{"formula": "Cr(NH3)2HP2O7·3H2O", "sg": "P-1, triclinic", "xc": "r²SCAN+U+rVV10", "me* along b [m_e]": 12}
{"formula": "Ga2Al4O9", "sg": "P-3c1, trigonal", "xc": "r2SCAN", "electron eff. mass (ab plane) [m_e]": 0.38, "electron m* (∥ c) [m_e]": 0.40}
{"formula": "In3AsSe6", "sg": "P-1, triclinic", "xc": "r²SCAN+rVV10", "electron mass 12° off the [1−10] direction [m_e]": 0.26, "effective mass of conduction electrons along a direction inclined 35° to the reciprocal lattice vector a* [m_e]": 0.35, "conduction-band effective mass at 15° from the normal to the (001) plane [m_e]": 0.46}
{"formula": "Na2Bi(AsO4)(CO3)", "sg": "P21/m, monoclinic", "xc": "r2SCAN", "me*[100] [m_e]": 0.43, "me* along b [m_e]": 1.6}
{"formula": "MnGeF6", "sg": "R-3, rhombohedral", "xc": "r²SCAN+U", "electron eff. mass (ab plane) [m_e]": 0.62, "electron m* (∥ c) [m_e]": 0.57}
{"formula": "LaCuOSe", "sg": "P4/nmm, tetragonal", "xc": "r2SCAN", "electron eff. mass (ab plane) [m_e]": 0.43, "electron m* (∥ c) [m_e]": 3.7}
{"formula": "La2Te5O13", "sg": "P-1, triclinic", "xc": "r²SCAN+rVV10", "electron mass 24° off the [10−1] direction [m_e]": 1.3, "electron mass 4° off the [101] direction [m_e]": 2.0, "me* at 4° from the (010) plane normal [m_e]": 4.9}
{"formula": "(NH4)2VOF4", "sg": "Pna21, orthorhombic", "xc": "r²SCAN+U+rVV10", "electron m* (∥ c) [m_e]": 5.1, "me*[100] [m_e]": 43}
{"formula": "C20H16Cu2N4O21V8", "sg": "P-1, triclinic", "xc": "r²SCAN+rVV10", "electron mass 14° off the [1−10] direction [m_e]": 21}
{"formula": "Rb2Ti4O9", "sg": "C2/m, monoclinic", "xc": "r2SCAN", "me* along b [m_e]": 0.97}
{"formula": "BaAl2S4", "sg": "Cccm, orthorhombic", "xc": "r²SCAN+rVV10", "me*[100] [m_e]": 0.48, "me* along b [m_e]": 0.57, "electron m* (∥ c) [m_e]": 1.5}
{"formula": "CoGeS", "sg": "P21, monoclinic", "xc": "r2SCAN", "electron mass 6° off the [101] direction [m_e]": 1.1, "electron mass 5° off the [10−1] direction [m_e]": 2.0, "me* along b [m_e]": 4.0}
{"formula": "Rb2Sr2IrO6", "sg": "C2/m, monoclinic", "xc": "r2SCAN", "me*[100] [m_e]": 2.2}
{"formula": "BaSmAgS3", "sg": "Cmcm, orthorhombic", "xc": "r²SCAN+rVV10", "me*[100] [m_e]": 0.43, "me* along b [m_e]": 0.96, "electron m* (∥ c) [m_e]": 1.1}
{"formula": "Tl3WI2Br6", "sg": "P-1", "xc": "r²SCAN+U+rVV10", "electron mass 20° off the [101] direction [m_e]": 0.66, "electron mass 17° off the [10−1] direction [m_e]": 1.4, "electron mass 22° off the [110] direction [m_e]": 4.5}
{"formula": "InBrCl2", "sg": "P-1, triclinic", "xc": "r²SCAN+rVV10", "electron mass 11° off the [11−1] direction [m_e]": 0.47, "electron mass 14° off the [1−11] direction [m_e]": 0.54, "electron mass 12° off the [111] direction [m_e]": 0.57}